DFT-HSE06 gives the P_O defect in m-hafnium oxide (Wyckoff position 4e, coordinated by 3 Hf and 1 O at an average distance of 2.19 Å) (remark: an unsure finite-size correction; the host's gap may be too narrow; not checked against measurements) a (+7/+5) thermodynamic transition level above the valence band edge of 1.95 eV and a (+7/+5) thermodynamic transition level below the conduction band edge of 3.78 eV. DFT-HSE06 predicts that Mn on Zr's site in HfZrO4 (space group Cmmm) (remark: less sure for a partly filled d or f shell; a charge may not be stable; the carriers may be the host's own; the host's gap may be too narrow; this method missed its lab check) has a (+3/+2) thermodynamic transition level above the valence band edge of 0.08 eV, a (+3/+2) thermodynamic transition level below the conduction band edge of 5.28 eV, a (+2/+1) thermodynamic transition level above the valence band edge of 0.13 eV and a (+2/+1) thermodynamic transition level below the conduction band edge of 5.23 eV. DFT-HSE06 predicts that the C_Si-Cl_i associate in diamond cubic silicon (space group Fd-3m, #227) (total magnetic moment 0 μB for q = +1 and 1 μB for q = 0) has a (+1/0) thermodynamic transition level above the valence band edge of 0.94 eV and a (+1/0) thermodynamic transition level below the conduction band edge of 0.20 eV. DFT-HSE06 gives the Sb_N defect in wurtzite aluminum nitride (space group P63mc, #186) (total magnetic moment 0 μB for q = 0 and 1 μB for q = -1) a (0/−1) thermodynamic transition level above the valence band edge of 5.55 eV and a (0/−1) thermodynamic transition level below the conduction band edge of 0.04 eV. DFT-r2SCAN predicts that the As_Si-v_Si associate in 4H-silicon carbide (lowest-energy configuration for each charge state) (remark: the spin is unsure; not checked against measurements) has a (−1/−2) thermodynamic transition level above the valence band edge of 1.99 eV, a dε(-1/-2)/dP, referenced to the VBM of 6 meV/GPa and a pressure coefficient of EC − ε(-1/-2) of -3 meV/GPa.